rhombohedral MgBa3C4N8 (R-3m) was studied in revTPSS (remark: doubtful: it includes the strain energy of another functional's geometry), where its ΔH_mix relative to MgCN2 (R-3m) and BaCN2 (R-3m) equals 76.88 meV atom⁻¹.